grain boundary diffusion of Mg along the Σ5 (210)[001] symmetric tilt grain boundary in fcc Al | r2SCAN (remark: this method missed its lab check) | energy change on segregation from the lowest-energy site in bulk Al (negative if energetically favourable): -0.42 eV